At the DFT (r2SCAN) level, LaPd2 (P4/nmm, #129) shows a calculated VBM–CBM gap of 0.0 eV.

According to r²SCAN+rVV10, Ca2O7Ru2 (Fd-3m, #227) has a calculated VBM–CBM gap of 0.2 eV.

At the DFT (r2SCAN) level, CuMo3S4 (P-1) shows a calculated VBM–CBM gap of 0.0 eV.

At the hybrid DFT (HSE06) level, As6Ba10O26 (P-3, #147) shows a calculated VBM–CBM gap of 4.0 eV.